| Compound | Symmetry | Theory | N(E_F) [per eV per atom] |
|---|---|---|---|
| PaY2Cs3S6 | C2/m | r2SCAN+rVV10 | 0.45 |
| La6N5F | C2/m | r2SCAN meta-GGA | 0.25 |
| Ti20Ge9Sb3 | Pm | r2SCAN meta-GGA | 0.68 |
| Nb2LiPo4OCl10 | P1 | r2SCAN+rVV10 | 0.33 |
| Ga4Zn3PtBa2 | P-4m2 | r2SCAN meta-GGA | 0.41 |
| ordered W0.5Mo0.5 | C2/m | r2SCAN meta-GGA | 0.43 |
| In2RhCoLa6 | P-1 | r2SCAN meta-GGA | 0.86 |
| CuAu9In2 | P4/mmm | r2SCAN meta-GGA | 0.29 |
| Co3CaGe2 | P6/mmm | r2SCAN meta-GGA | 0.42 |
| FeMn5V6 | Immm | r2SCAN meta-GGA | 0.61 |
| Pd3IrLa2Ge4 | P4mm | r2SCAN meta-GGA | 0.55 |
| ordered Ta2.5Nb0.5Ir | P-4m2 | r2SCAN meta-GGA | 0.34 |
| AlZnPt | Cmcm | r2SCAN meta-GGA | 0.28 |
| AgPrAs2 | Pnma | r2SCAN meta-GGA | 0.12 |
| MoNb3Ta6 | P2_1/m | r2SCAN meta-GGA | 1.15 |
| In3TiZr4 | I4/mmm | r2SCAN meta-GGA | 0.81 |
| BiAu3Ca4 | I4/mmm | r2SCAN meta-GGA | 0.42 |
| Ag6BiCl12 | R-3 | r2SCAN+rVV10 | 0.60 |
| ZrCuAu | P-6m2 | r2SCAN meta-GGA | 0.59 |
| Al2CuRu | P4/mmm | r2SCAN meta-GGA | 0.30 |
| ZnYSi | P-6m2 | r2SCAN meta-GGA | 0.39 |
| NiSrSb | C2/m | r2SCAN+rVV10 | 0.66 |
| NiYSb | P6_3mc | r2SCAN meta-GGA | 0.092 |
| Ni4RhPt | P4/mmm | r2SCAN meta-GGA | 1.18 |